Computed values

formula, symmetry, system, method, remark, result
ScHfZn₂, -, "(110) film, t ≈ 9 Å, outermost Hf atoms replaced with Y", r2SCAN, -, calculated band gap 0.00 eV
Sc₅In₂GaN₈, No. 8, "neutral vacant In site (VIn) (site 2 of 2), 32 atoms/cell", HLE16, doubtful, net spin moment of the cell 2.997 μB